Computed values

PbSn4SeTe4 (#107); N12 (remark: doubtful: the gap is so narrow that the bands may be inverted); CBM effective mass: 0.19 m₀
FePb2 (#69); DFT (LDA); average DOS within approximately ±0.4 eV of the Fermi level: 0.770 states/eV per atom; largest single-site spin moment (m_max): 2.592 μB